DFT results

## Zn8Ag3Mg (space group P3m1, no. 156)
r²SCAN results
imaginary part of the interband dielectric function at 3 eV: 13
imaginary part of the interband dielectric function at 5 eV: 3.2

## Ir3NiB3 (space group R-3, no. 148)
r²SCAN results
imaginary part of the interband dielectric function at 3 eV: 15
imaginary part of the interband dielectric function at 5 eV: 12

## LaPd2In2 (space group I4/mmm)
r²SCAN results
imaginary part of the interband dielectric function at 0.5 eV: 81
imaginary part of the interband dielectric function at 0.75 eV: 43
imaginary part of the interband dielectric function at 1 eV: 25
imaginary part of the interband dielectric function at 1.25 eV: 20
imaginary part of the interband dielectric function at 1.5 eV: 13
imaginary part of the interband dielectric function at 2 eV: 9.5

## Ni2MnV (space group P4/mmm, no. 123)
r²SCAN results
imaginary part of the interband dielectric function at 0.5 eV: 26
imaginary part of the interband dielectric function at 0.75 eV: 22
imaginary part of the interband dielectric function at 1 eV: 28
imaginary part of the interband dielectric function at 1.25 eV: 33
imaginary part of the interband dielectric function at 1.5 eV: 42
imaginary part of the interband dielectric function at 2 eV: 42

## Zn2IrNb (space group Pmmn, no. 59)
r²SCAN results
imaginary part of the interband dielectric function at 0.5 eV: 32
imaginary part of the interband dielectric function at 0.75 eV: 26
imaginary part of the interband dielectric function at 1 eV: 23
imaginary part of the interband dielectric function at 1.25 eV: 23
imaginary part of the interband dielectric function at 1.5 eV: 28
imaginary part of the interband dielectric function at 2 eV: 27

## Au5Cu2Ca4 (space group P2/m, no. 10)
r²SCAN results
imaginary part of the interband dielectric function at 3 eV: 6.3
imaginary part of the interband dielectric function at 5 eV: 4.8

## SrIrPdGa2 (space group P4/nmm)
r²SCAN results
imaginary part of the interband dielectric function at 3 eV: 7.0
imaginary part of the interband dielectric function at 5 eV: 4.2

## Rh4YP2 (space group P4_2/mnm, no. 136)
r²SCAN results
imaginary part of the interband dielectric function at 3 eV: 9.7
imaginary part of the interband dielectric function at 5 eV: 8.2

## Gd4BC2Br3 (space group P2_1/m, no. 11)
r²SCAN results
imaginary part of the interband dielectric function at 3 eV: 4.2
imaginary part of the interband dielectric function at 5 eV: 4.6

## LaRaCl4 (space group C2/c, no. 15)
r²SCAN+rVV10 results
imaginary part of the interband dielectric function at 3 eV: 0.62
imaginary part of the interband dielectric function at 5 eV: 0.16

## Ir3Rh3Y2B4 (space group P2/m, no. 10)
r²SCAN results
imaginary part of the interband dielectric function at 0.5 eV: 53
imaginary part of the interband dielectric function at 0.75 eV: 38
imaginary part of the interband dielectric function at 1 eV: 22
imaginary part of the interband dielectric function at 1.25 eV: 20
imaginary part of the interband dielectric function at 1.5 eV: 22
imaginary part of the interband dielectric function at 2 eV: 18

## Al3ZnLa2 (space group Fmmm, no. 69)
r²SCAN results
imaginary part of the interband dielectric function at 3 eV: 12
imaginary part of the interband dielectric function at 5 eV: 8.9

## Zn7Cu2La3 (space group R-3m, no. 166)
r²SCAN results
imaginary part of the interband dielectric function at 0.5 eV: 121
imaginary part of the interband dielectric function at 0.75 eV: 81
imaginary part of the interband dielectric function at 1 eV: 49
imaginary part of the interband dielectric function at 1.25 eV: 37
imaginary part of the interband dielectric function at 1.5 eV: 27
imaginary part of the interband dielectric function at 2 eV: 21

## RhZr2Sc (space group I4/mmm, no. 139)
r²SCAN results
imaginary part of the interband dielectric function at 3 eV: 12
imaginary part of the interband dielectric function at 5 eV: 10

## InRh2Mg2Sc5 (space group P4/mbm, no. 127)
r²SCAN results
imaginary part of the interband dielectric function at 3 eV: 11
imaginary part of the interband dielectric function at 5 eV: 10

## Ga3IrCa3Ge2 (space group P-62m, no. 189)
r²SCAN results
imaginary part of the interband dielectric function at 0.5 eV: 8.2
imaginary part of the interband dielectric function at 0.75 eV: 13
imaginary part of the interband dielectric function at 1 eV: 15
imaginary part of the interband dielectric function at 1.25 eV: 21
imaginary part of the interband dielectric function at 1.5 eV: 20
imaginary part of the interband dielectric function at 2 eV: 20

## Co3NbTi4 (space group Pmmm, no. 47)
r²SCAN results
imaginary part of the interband dielectric function at 3 eV: 23
imaginary part of the interband dielectric function at 5 eV: 9.4

## GaCuCaSr (space group Amm2, no. 38)
r²SCAN results
imaginary part of the interband dielectric function at 0.5 eV: 25
imaginary part of the interband dielectric function at 0.75 eV: 30
imaginary part of the interband dielectric function at 1 eV: 22
imaginary part of the interband dielectric function at 1.25 eV: 16
imaginary part of the interband dielectric function at 1.5 eV: 14
imaginary part of the interband dielectric function at 2 eV: 8.6

## Sc3Ga4Ge2 (space group P-62m)
r²SCAN results
imaginary part of the interband dielectric function at 0.5 eV: 37
imaginary part of the interband dielectric function at 0.75 eV: 46
imaginary part of the interband dielectric function at 1 eV: 48
imaginary part of the interband dielectric function at 1.25 eV: 44
imaginary part of the interband dielectric function at 1.5 eV: 44
imaginary part of the interband dielectric function at 2 eV: 25

## GaIn3Mg (space group P-1, no. 2)
r²SCAN results
imaginary part of the interband dielectric function at 3 eV: 6.9
imaginary part of the interband dielectric function at 5 eV: 1.3

## NiLaP (space group P6_3/mmc, no. 194)
r²SCAN results
imaginary part of the interband dielectric function at 0.5 eV: 10
imaginary part of the interband dielectric function at 0.75 eV: 8.2
imaginary part of the interband dielectric function at 1 eV: 25
imaginary part of the interband dielectric function at 1.25 eV: 21
imaginary part of the interband dielectric function at 1.5 eV: 15
imaginary part of the interband dielectric function at 2 eV: 15

## Pd3Mg2Ba (space group P6/mmm, no. 191)
r²SCAN results
imaginary part of the interband dielectric function at 3 eV: 7.6
imaginary part of the interband dielectric function at 5 eV: 4.6

## BaCu3Si (space group P4/nmm)
r²SCAN results
imaginary part of the interband dielectric function at 3 eV: 9.6
imaginary part of the interband dielectric function at 5 eV: 6.2

## Co2ThGe2 (space group I4/mmm, no. 139)
r²SCAN results
imaginary part of the interband dielectric function at 3 eV: 12
imaginary part of the interband dielectric function at 5 eV: 12